Simulation summary

Formula	System	Method	Remark	Result
transition state of the gas-phase reaction MoOCl4 + Si(OH)(OSiH3)3 → Mo(OSi(OSiH3)3)(OH)Cl4	singlet path; second reactant: a molecular model of a lone silanol; surface modeled: silica	ωB97X-V	-	d(H–O) of the breaking bond 1.35 Å; Mayer bond order of the scissile hydrogen–oxygen bond 0.27; d(Mo–O) of the forming bond 2.07 Å; MBO(Mo···O) for the bond being formed 0.60; d(H–O) of the forming bond 1.12 Å; MBO(H···O) for the bond being formed 0.61
the transition state of the gas-phase reaction Ru(cymene) + Si(OH)4 → RuH(OSi(OH)3)(cymene)	triplet path; second reactant: a molecular model of a silanol, in a model with no Si-H; surface modeled: silica; cymene: p-cymene	ωB97X-D3(BJ)	another of the model's groups binds in the highest saddle, which may lie too low	d(H–O) of the breaking bond 1.36 Å; Mayer bond order of the scissile hydrogen–oxygen bond 0.32; d(Ru–H) of the forming bond 1.64 Å; MBO(Ru···H) for the bond being formed 0.58; d(Ru–O) of the forming bond 2.13 Å; MBO(Ru···O) for the bond being formed 0.38
transition state of the gas-phase reaction Mo(CO)5 + Si(OH)(OSiH3)3 → MoH(OSi(OSiH3)3)(CO)5	singlet path; second reactant: a molecular model of a lone silanol; surface modeled: silica	ωB97X-D3(BJ)	-	d(H–O) of the breaking bond 1.51 Å; Mayer bond order of the scissile hydrogen–oxygen bond 0.19; d(Mo–H) of the forming bond 1.71 Å; MBO(Mo···H) for the bond being formed 0.50; d(Mo–O) of the forming bond 2.20 Å; MBO(Mo···O) for the bond being formed 0.41
the reactant complex of the gas-phase protolysis Ni(acac)2 + N2H4 → Ni(NH2NH)(acac) + Hacac	triplet; Hacac: acetylacetone (enol), acac: acetylacetonate	ωB97X-D3(BJ)	-	distance between the H and O atoms that become bonded in the reaction 2.08 Å; H-O Mayer bond order (bond formed by the reaction) 0.04
gas-phase reaction CoCp(CO) + Si(OH)(NH2)3 → CoH(OSi(NH2)3)Cp(CO)	second reactant: a molecular model of a silanol on nitride; surface modeled: silicon nitride	ωB97X-D3(BJ)	-	H···O distance for the cleaved bond in the product 2.37 Å; H–O Mayer bond order in the product (broken bond) 0.00; new Co–H bond length in the product 1.44 Å; Mayer bond index for the Co-H bond formed in the product 0.83; new Co–O bond length in the product 1.87 Å; Mayer bond index for the Co-O bond formed in the product 0.79
gas-phase reaction MoO2Br2 + Si(OH)(NH2)3 → MoO(OSi(NH2)3)(OH)Br2	second reactant: a molecular model of a silanol on nitride; surface modeled: silicon nitride	ωB97X-D3(BJ)	the new group bends back onto the metal, which a surface may not allow	H···O distance for the cleaved bond in the product 4.08 Å; H–O Mayer bond order in the product (broken bond) 0.00; new Mo–O bond length in the product 1.86 Å; Mayer bond index for the Mo-O bond formed in the product 1.02; new H–O bond length in the product 0.96 Å; Mayer bond index for the H-O bond formed in the product 0.92
the gas-phase reaction MoO2Br2 + C6H5OH → MoO(OC6H5)(OH)Br2	second reactant: a molecular model of a phenolic hydroxyl; surface modeled: an oxidised carbon mask, or a resist	ωB97X-D3(BJ)	-	H···O distance for the cleaved bond in the product 4.16 Å; H–O Mayer bond order in the product (broken bond) 0.00; new Mo–O bond length in the product 1.85 Å; Mayer bond index for the Mo-O bond formed in the product 1.00; new H–O bond length in the product 0.96 Å; Mayer bond index for the H-O bond formed in the product 0.93
gas-phase reaction Mo(cyclo[CH2CHCHCHCHCHCH])(CO)2 + SiH3OH → MoH(cyclo[CH2CHCHCHCHCHCH])(OSiH3)(CO)2	second reactant: a molecular model of a lone silanol, in its smallest model; surface modeled: silica	ωB97X-D3(BJ)	-	H···O distance for the cleaved bond in the product 3.51 Å; H–O Mayer bond order in the product (broken bond) 0.00; new Mo–H bond length in the product 1.69 Å; Mayer bond index for the Mo-H bond formed in the product 0.80; new Mo–O bond length in the product 2.08 Å; Mayer bond index for the Mo-O bond formed in the product 0.71
pre-reaction complex of the gas-phase reaction CH$_{3}$CH$_{2}$OH + Si(NH$_{2}$)$_{4}$ → NH$_{3}$ + Si(NH$_{2}$)$_{3}$(OCH$_{2}$CH$_{3}$)	singlet; second reactant: a molecular model of an amino group; surface modeled: silicon nitride	ωB97X-D3(BJ)	-	interatomic distance R(H-O) for the bond cleaved during the reaction 0.98 Å; H–O Mayer BO (bond cleaved in the reaction) 0.94; interatomic distance R(Si-N) for the bond cleaved during the reaction 1.74 Å; Si–N Mayer BO (bond cleaved in the reaction) 1.08; distance between the H and N atoms that become bonded in the reaction 2.00 Å; H-N Mayer bond order (bond formed by the reaction) 0.07
transition state of the gas-phase reaction CH3C(O)OH + Si(OCH3)(OSiH3)3 → CH3OH + Si(OSiH3)3(OC(O)(CH3))	singlet path; second reactant: a molecular model of a methoxy group; surface modeled: silica	ωB97X-D3(BJ)	-	d(H–O) of the breaking bond 1.46 Å; Mayer bond order of the scissile hydrogen–oxygen bond 0.28; d(Si–O) of the breaking bond 1.86 Å; Mayer bond order of the scissile silicon–oxygen bond 0.73; d(H–O) of the forming bond 1.03 Å; MBO(H···O) for the bond being formed 0.75
gas-phase reaction CH3CH2OH + Si(OCH3)(OSiH3)3 → Si(OH)(OSiH3)3 + CH3CH2OCH3	second reactant: a molecular model of a methoxy group; surface modeled: silica	ωB97X-D3(BJ)	-	r(H–O) of the reacting bond in the first reactant 0.96 Å; H–O Mayer bond order in the first reactant (reacting bond) 0.98; d(C–O) of the reacting bond in the second reactant 1.42 Å; C-O Mayer BO (reacting bond, reactant 2) 0.87; Hirshfeld partial charge on the C atom of the second reactant -0.02 e
transition state for Si(CH$_{3}$)$_{3}$(OCH$_{3}$) + SiH$_{3}$OH → Si(CH$_{3}$)$_{3}$(OSiH$_{3}$) + CH$_{3}$OH in the gas phase	singlet path; second reactant: a molecular model of a lone silanol, in its smallest model; surface modeled: silica	ωB97X-D3(BJ)	-	d(H–O) of the forming bond 1.06 Å; MBO(H···O) for the bond being formed 0.69
the gas-phase reaction HCl + Si(OCH3)(OSiH3)3 → CH3OH + SiCl(OSiH3)3	second reactant: a molecular model of a methoxy group; surface modeled: silica	ωB97X-D3(BJ)	-	r(H–O) for the bond formed in the first product 0.96 Å; Mayer bond order between the newly bonded H and O atoms in the first product 0.98; length of the newly formed Si–Cl bond in the second product 2.06 Å; BO_Mayer(Si–Cl) of the new bond in product 2 1.12; Hirshfeld partial charge on Si at the reaction center of the second product 0.57 e
saddle point for the gas-phase RuO$_{4}$ + CH$_{3}$OH → RuO$_{3}$(CH$_{3}$O)(OH) addition	on the singlet potential energy surface	ωB97X-D3(BJ)	-	d(H–O) of the breaking bond 1.31 Å; Mayer bond order of the scissile hydrogen–oxygen bond 0.34; d(Ru–O) of the forming bond 2.16 Å; MBO(Ru···O) for the bond being formed 0.58; d(H–O) of the forming bond 1.12 Å; MBO(H···O) for the bond being formed 0.61
reactant complex of the gas-phase reaction Hf(CH3O)3Cp + HOSiH2OSiH2OH → Hf(OSiH2OSiH2OH)(CH3O)2Cp + CH3OH	singlet; second reactant: a molecular model of a pair of neighbouring silanols; surface modeled: silica	ωB97X-D3(BJ)	-	distance between the H and O atoms that become bonded in the reaction 3.03 Å; H-O Mayer bond order (bond formed by the reaction) 0.00
gas-phase reaction H2O + cyclo[OSiH2OSiH2OSiH2] → HOSiH2OSiH2OSiH2OH	second reactant: a molecular model of a siloxane ring of three Si; surface modeled: silica	ωB97X-D3(BJ)	-	H···O distance for the cleaved bond in the product 1.94 Å; H–O Mayer bond order in the product (broken bond) 0.04; new H–O bond length in the product 0.97 Å; Mayer bond index for the H-O bond formed in the product 0.91; new Si–O bond length in the product 1.66 Å; Mayer bond index for the Si-O bond formed in the product 1.13
gas-phase reaction Al(CH3CH(CH3)O)(CH3)2 + B(OH)(OSiH3)2 → Al(OB(OSiH3)2)(CH3)2 + CH3CH(CH3)OH	second reactant: a molecular model of boron's hydroxyl; surface modeled: silica	ωB97X-D3(BJ)	-	length of the newly formed H–O bond in the second product 0.96 Å; BO_Mayer(H–O) of the new bond in product 2 0.98
the transition state of the gas-phase reaction Hf(CH3O)(MeCp)2(CH3) + cyclo[NHSiH2NHSiH2] → Hf(cyclo[NSiH2NHSiH2])(MeCp)2(CH3) + CH3OH	singlet path; second reactant: a molecular model of a silazane ring of two Si; surface modeled: silicon nitride	ωB97X-D3(BJ)	-	d(H–O) of the forming bond 1.20 Å; MBO(H···O) for the bond being formed 0.46
pre-reaction complex of the gas-phase reaction CH$_{3}$CH$_{2}$OH + SiF(OSiH$_{3}$)$_{3}$ → HF + Si(OSiH$_{3}$)$_{3}$(OCH$_{2}$CH$_{3}$)	singlet; second reactant: a molecular model of a fluoride; surface modeled: silica	ωB97X-D3(BJ)	-	interatomic distance R(H-O) for the bond cleaved during the reaction 0.97 Å; H–O Mayer BO (bond cleaved in the reaction) 0.96; interatomic distance R(Si-F) for the bond cleaved during the reaction 1.60 Å; Si–F Mayer BO (bond cleaved in the reaction) 1.11; distance between the H and F atoms that become bonded in the reaction 2.30 Å; H-F Mayer bond order (bond formed by the reaction) 0.00
gas-phase reaction Hf(MeCp)2(CH3)2 + Si(OH)(NH2)3 → Hf(OSi(NH2)3)(MeCp)(CH3)2 + MeCpH	second reactant: a molecular model of a silanol on nitride; surface modeled: silicon nitride; MeCpH: 1-methylcyclopentadiene	ωB97X-D3(BJ)	-	d(H–O) of the reacting bond in the second reactant 0.96 Å; H-O Mayer BO (reacting bond, reactant 2) 0.94